Calculated properties

We ran HSE06 on r²SCAN geometries on an O atom (bonded to 3 Ga; 3.06 Å from the defect) (the higher in coupling of 2 such) at an O vacancy (charge 0; the missing O was bonded to 1 In and 2 Ga; nearest metals In at 1.8 Å, Ga at 1.8 Å, Ga at 3.0 Å, Ga at 3.1 Å and Ga at 3.5 Å) in amorphous ternary oxide containing indium and gallium in a mole ratio of 1 to 5 (remark: such values missed their lab check; a learned potential made the glass) and found that its nuclear quadrupole coupling constant C_Q of ¹⁷O is 5.39 MHz. We ran r²SCAN+rVV10 on a Si dangling bond (backed by three Si, a centre of the Pb family) near the interface of SiO2 on Si0.75Ge0.25(110) coherently strained to Si (0.7 Å into the Si0.75Ge0.25 from interface 2, total charge 0, reaction: Si-H + H′2 → Si-H′ + HH′) (remark: one path at one site in one model; the same calculation in HSE06 missed its lab check) and found that its activation energy of the forward reaction is 2.39 eV, its reverse activation energy is 2.39 eV and its reaction energy (negative = exothermic) is 0.00 eV. When Ba-doped monoclinic Hf0.5Zr0.5O2 (P21/c) with Ba on 6.25% of cation sites and charge-compensating vacancies on 3.12% of O sites (in-plane lattice fixed to the polar phase's (001) plane at 0% biaxial strain, most stable orientation of this phase, one Hf15Zr15Ba2O62 special quasirandom structure) is calculated with HSE06 on r²SCAN+rVV10 geometries (remark: not checked against measurements), the highest occupied electronic level measured from that of the polar Pca2_1 film, with energies lined up at the anions is -0.05 eV and the conduction band minimum relative to that of the polar Pca21 film (aligned at the anions) is 0.08 eV. When H_{i} in tetragonal molybdenum silicide (MoSi2) (I4/mmm, #139) (at 1 bar H2, assuming no compound formation) is calculated with r²SCAN+rVV10 on rescaled r²SCAN geometries (remark: not checked against measurements), the common logarithm of the equilibrium H-to-host atom ratio in solid solution at 100 °C is -20.0, the common logarithm of the equilibrium H-to-host atom ratio in solid solution at 400 °C is -12.6 and the common logarithm of the equilibrium H-to-host atom ratio in solid solution at 800 °C is -9.2. We ran HSE06//r²SCAN+rVV10 on the removal of one surface atom as GeH2Cl(g) on germanium (100) surface, initially bare with p(2×2) buckled dimers, after adsorption of 6.3 × 10¹⁴ HCl molecules/cm² (surface area of 1.28 nm² per cell) (remark: not checked against measurements; a rebuilt layer, which a real surface needn't reach; an upper bound) and found that its E_rem, lowest value among the sites found, any ligands sourced from the surface is 2.48 eV. We ran harmonic transition-state theory on optB88-vdW//rev-vdW-DF2 on the reaction MoCp(CO)2(NO)* → MoCp(CO)2* + NO* on Mo(110) precovered with 9.1 NH per nm² (in-plane cell area 1.75 nm²) (remark: the same calculation in rev-vdW-DF2 missed its lab check on clean surfaces' barriers; the layer has a lower arrangement that the search missed; the layer rearranges into a higher form than its reference, and a lower one may exist; may be too fast, as any rise to the separated fragments isn't counted) and found that its log10 k_f(200 °C) in s⁻¹ is 2.9, its log10 k_f(300 °C) in s⁻¹ is 4.7, its log10 k_f(400 °C) in s⁻¹ is 5.9 and its base-10 logarithm of the reaction probability per incident gas molecule at 300 °C, if not blocked by the layer is 0.0. When GaN with dual cation substitution by Sr (4.17%) and Ti (4.17%) in the layered-hexagonal (h-BN-type) phase, layers held planar (σ = 0, single SQS configuration, Ga44Sr2Ti2N48) is calculated with GGA-PBEsol (remark: not checked against measurements), the energy difference from the wurtzite phase, E − E_wurtzite is 415.1 meV per formula unit. When the reaction Ni(iPr-dad)2(g) + 1/2 CH3OH(g) + 12 O2(g) → Ni(s) + 12 CO2(g) + 4 HCN(g) + 1/2 CO(g) + 15 H2(g) (iPr-dad: 1,4-diisopropyl-1,4-diazabutadiene) is calculated with optB88-vdW//rev-vdW-DF2 (remark: this method missed its lab check, putting depositions too far uphill), the reaction energy from total electronic energies is -37.06 eV, the Gibbs free energy change at 200 °C for gaseous reactants and products each at 1 bar is -51.24 eV, the Gibbs free energy change at 300 °C for gaseous reactants and products each at 1 bar is -53.58 eV and the Gibbs free energy change at 400 °C for gaseous reactants and products each at 1 bar is -55.95 eV. We ran LAK on r²SCAN geometries on an O atom (bonded to 1 In and 2 Zn; 1.96 Å from the defect) at interstitial H (charge -1; as a hydroxyl; nearest metals Zn at 2.5 Å, In at 2.5 Å, Zn at 2.5 Å, In at 2.9 Å and Zn at 3.1 Å) in amorphous ternary oxide containing indium and zinc in a mole ratio of 2 to 1 (remark: such values missed their lab check; a learned potential made the glass; it may ionize in a larger cell; metals trap two of the electrons, and in HSE06 such forms are almost never as stable as charge +1) and found that its nuclear quadrupole coupling constant C_Q of ¹⁷O is 3.97 MHz. We ran G0W0 from r²SCAN + r²SCAN relaxation energies on Pt_{B} in monoclinic Al7 B1 N8 (Cm, #8) (ordered alloy) (remark: spin-orbit coupling matters here, and is left out; less sure for a partly filled d or f shell; a charge may not be stable; an unsure finite-size correction; the host's gap may be too narrow; not converged with the cell's size; not checked against measurements) and found that its (+3/+2) defect level above the top of the valence band is 0.00 eV. We ran r²SCAN+rVV10 on the reaction Br* + H* → HBr(g) (recombinative desorption) at facing atoms of two dimer rows (Ge-Br and Sn-H) on otherwise clean Ge(001)-2×1 (2.56 nm² cell) and found that its d(Br–H) at the TS (bond formed) is 1.57 Å, its TS bond length of the Sn–H bond that is cleaved is 2.26 Å, its TS bond length of the Ge–Br bond that is cleaved is 2.79 Å and its lower limit of the transition-state imaginary frequency is 41 cm^-1. When C on Si's site near the interface of nitrided SiO2 on the polar faces of 4H-SiC (0.9 Å into the amorphous SiO2 from interface 2, the C face, (000-1), of 4H-SiC against nitrided SiO2, at a site bonded to 1 C + 3 O) is calculated with r²SCAN (remark: one site in one model; a metastable level in HSE06; includes a wider rearrangement of the stack; its depth differs with its charge; the same calculation in HSE06 missed its lab check), the -1/-2 trap level above the valence band edge of 4H-SiC is 2.04 eV. When bulk ZnTe (F-43m) in which Al substitutes for 6.25% of the Zn (N_Al = 1.1×10²¹ cm⁻³) (neutral dopants in a periodic supercell, lattice constants fixed at the undoped r2SCAN+rVV10 values, without SOC) is calculated with TASK on r²SCAN geometries (remark: the same calculation in HSE06 missed its lab check), the calculated band gap change of the undoped host at the same electron concentration in a jellium background is -0.040 eV. We ran TASK on r²SCAN+rVV10 geometries on (001)-oriented polar orthorhombic HfO2 (space group Pca2_1) between short-circuited (110)-oriented molybdenum electrodes (8 cation planes thick, bcc Mo strained to fit the film, abrupt single-domain model, polarization counted from cubic fluorite, with 1/2 O removed for each outermost cation at its top interface, polarized away from the top interface) (remark: not checked against measurements) and found that its ΔΦ_Bn (top interface, vs. stoichiometric interface) is -0.25 eV. We ran harmonic transition-state theory on r²SCAN+rVV10//rev-vdW-DF2 on the dissociation of Si3H8* into SiH3SiH2* and SiH3* on the Si-terminated Mo3Si(110) slab precovered by PF3 at 3.7 per nm² (in-plane cell area 1.35 nm²) (remark: the same calculation in rev-vdW-DF2 missed its lab check on clean surfaces' barriers; the layer rearranges into a higher form than its reference, and a lower one may exist) and found that its log10 k_f(200 °C) in s⁻¹ is 2.3, its log10 k_f(300 °C) in s⁻¹ is 4.1, its log10 k_f(400 °C) in s⁻¹ is 5.4, its log10(k_rev/s⁻¹) at 300 °C, per site at unit coverages is -2.2 and its base-10 logarithm of the reaction probability per incident gas molecule at 300 °C, if not blocked by the layer is -2.2. We ran PBEsol on r²SCAN geometries on Re_{Ta} in hexagonal tantalum boride (TaB2) (P6/mmm, #191) (remark: not checked against measurements) and found that its solution energy of Re relative to bulk Re and bulk Ta is 2.78 eV. We ran RPBE//rev-vdW-DF2 on the reaction Nb(CH3)3Cl2* → Nb(CH3)3Cl* + Cl* on Si-terminated NbSi2(10-12) precovered with 6.5 CH3 per nm² (1.53 nm² cell) (remark: the surface itself rearranges; the barrier may be far too high, as the path may not begin at the reactant's lowest pose; the layer rearranges into a higher form than its reference, and a lower one may exist; may include a further rebuilding of the surface; no saddle was found on the path; the reactant is unbound in this method, so this means little) and found that its proposed-path barrier height above the adsorbed initial state is 3.93 eV. We ran r²SCAN+rVV10 on layered hexagonal (held flat) GaN with P on 2.08% of the anion sites (Ga48PN47 supercell, cell shape and volume relaxed to zero stress) and found that its effective number of nearest neighbors of Ga is 3.4, its mean bond length around Ga is 1.931 Å, its effective number of nearest neighbors of N is 3.4, its mean bond length around N is 1.930 Å, its effective number of nearest neighbors of P is 4.2 and its mean bond length around P is 2.234 Å. We ran PBEsol on rescaled r²SCAN geometries on C bound to the Si vacancy in hexagonal vanadium silicide (VSi2) (P6222, #180) (C neighbouring 5 Si and 5 V, vacancy creation included, C dissolved from diamond, Si removed to its elemental phase) (remark: not checked against measurements) and found that its heat of solution without zero-point correction is 3.33 eV. When a Ni adatom on Au(111) is calculated with r²SCAN+rVV10, the place-exchange energy with a surface atom is -0.506 eV. When the Mn_{Ga}–F_{i} center in gallium nitride (GaN) (charge 0, spin 3/2, about Cs symmetry, nucleus: Mn with 1 F at 1.82 Å and 4 N at 1.92 to 2.02 Å, part of the defect and with the most spin) is calculated with PBEsol on HSE06 geometries (remark: not checked against measurements; the sign means little, as η is near 1), the C_Q(⁵⁵Mn) is -47.8 MHz. When Ir_{In} in rhombohedral zinc indium gallium oxide (ZnInGaO4) (R3m, #160) (ordered supercell, charge state 0, 1E+20 defects/cc, isotropic average) is calculated with PBEsol (partly with r²SCAN force constants) + T-matrix and Boltzmann transport (remark: the same calculation in r2SCAN missed its lab check; the real, disordered material conducts heat much less well; probably a little high, from the phonon mesh), the relative decrease in lattice thermal conductivity κ_L at 300 K is 5.6 % and the thermal resistivity increment ΔW (300 K) is 2.6 m K/kW. When a surface O atom (bonded to 3 Zn, and to In of the adsorbate; 0.1 Å above the adsorbate-free surface's top heavy atom; one of 2 alike) beside the adsorbed product of the step InMe3 → InMe2* + Me* on bare wurtzite ZnO(10-10) (coverage 0.75 per nm²) is calculated with r²SCAN on r²SCAN+rVV10 geometries (remark: the product may have lower forms), the ground-state QTAIM charge of O is -1.28 e, the O Bader charge (core-hole state, incl. hole charge) is -0.81 e and the difference between the highest and lowest initial-state O 1s shifts of like atoms is 0.34 eV. We ran HSE06 on r²SCAN geometries on an In atom (bonded to 6 O; 3.60 Å from the defect) at an O vacancy (charge +2; the missing O was bonded to 3 In; nearest metals In at 2.3 Å, In at 2.5 Å, In at 3.2 Å, In at 3.6 Å and In at 3.7 Å) in amorphous In-Zn oxide (In:Zn = 5:1) (remark: such values missed their lab check, which had only other elements; a learned potential made the glass; includes a lasting rearrangement of the glass) and found that its ¹¹⁵In NMR quadrupolar coupling parameter C_Q is 144 MHz. We ran optB88-vdW//rev-vdW-DF2 on the reaction HCHO* → HCO* + H* on Ir(111) precovered with 7.8 CO per nm² (1.03 nm² cell) (remark: not checked against measurements; the layer rearranges into a higher form than its reference, and a lower one may exist) and found that its energy of reaction with all species adsorbed separately is -0.52 eV. We ran r²SCAN on HSE06 geometries on the Y_{Al}–Zr_{Al} center in aluminum nitride (AlN) (charge -1, spin 1, about Cs symmetry, nucleus: Al with 4 N at 1.88 to 1.90 Å, 5.41 Å from the atom with the most spin, mean of 2 alike) (remark: sensitive to the k-mesh; the isotropic part lacks core polarization) and found that its isotropic component of the aluminum-27 hyperfine interaction is 3.96 MHz and its ²⁷Al anisotropic hyperfine constant b (A∥ = a + 2b) is 0.30 MHz. When a free-standing (011) film of 8 cation layers cut from polar orthorhombic (Pca21) ZrO2 (polar axis c, at -3% biaxial strain, with 1 × (OH⁻ added on the positive face and H⁺ added on the negative face) per 36 Å² cell) is calculated with HSE06 on r²SCAN+rVV10 geometries (remark: not checked against measurements; the bare film is only metastable; it may have no barrier to the lower form; sensitive to the arrangement of H; only metastable), the IE shift vs. bare film (from bulk E_v, avg. of both faces) is -0.36 eV. When Ni_{i} in monoclinic Ga2O3 (orientation-averaged, defect charge +2, spin moment 2 μ_B, concentration 1·10²⁰ cm⁻³, neglecting scattering by free electrons and holes) is calculated with r²SCAN + T-matrix and Boltzmann transport (remark: this method missed its lab check on dopants that give free carriers; the defect's scattering is probably a little low; leaves out scattering by the defect's spin or reorientation), the lattice thermal conductivity at 300 K with a boundary scattering length of 20 nm is 4.82 W/mK, the lattice thermal conductivity at 300 K with a boundary scattering length of 100 nm is 7.40 W/mK and the lattice thermal conductivity at 300 K with a boundary scattering length of 1000 nm is 11.3 W/mK. We ran rev-vdW-DF2//r²SCAN+rVV10 on the reaction Y* + F* + Si(CH3)3(OCH3)(g) → Y(OCH3)* + SiF(CH3)3(g) at a top Y atom (originally bonded to 3 O and 3 F) on F-terminated bixbyite Y2O3(111) (3.1 F nm⁻²) (surface area of 1.94 nm² per cell) (remark: not checked against measurements) and found that its ΔE_rxn for the ligand-uptake step is 0.00 eV. We ran HSE06 on interstitial oxygen near the interface between HfO2 and Ge(001) (5.9 Å into the amorphous HfO2 from interface 1, the upper (001) face of Ge against HfO2, bonded to 3 Hf + 1 O at charge 0, bonded to 3 Hf at charge -2) (remark: one site in one model; includes a wider rearrangement of the stack; the defect moves or rebonds away from this site; its depth differs with its charge; this method missed its lab check) and found that its effective correlation energy U (negative for negative-U behavior), charge state -1 is -1.64 eV. When the reaction Si-C + H2S → Si-SH + H-C of one molecule with one Si-C bond in CH2-bridged OSG (SiCOH) with CH2 at 25% of the bridging sites (modeled as Si32C16O48H32) (for a single bond of 1.86 Å chosen as representative, the attacked Si having 2 O and 2 C nearest neighbours and the leaving C having 2 H and 2 Si at 107°, 110° and 115° to the bond, molecule adjacent prior to reaction) is calculated with r²SCAN+rVV10 (remark: the glass is a bond-switching model), the d(Si–C) between the attacked and leaving atoms is 1.86 Å, the distance between the attacked Si and the S of the molecule is 4.73 Å, the d(S_molecule–H_transferred) is 1.34 Å and the distance of the transferred hydrogen atom from the leaving carbon atom is 3.64 Å. When an In atom (bonded to 5 O at 2.06 to 2.18 Å) in amorphous In-Ga-Zn oxide (In:Ga:Zn = 1:3:6) (defect-free, quenched sample 8) is calculated with LAK on r²SCAN geometries (remark: such values missed their lab check, which had only other elements; a learned potential made the glass), the ¹¹⁵In NMR quadrupolar coupling parameter C_Q is 298 MHz.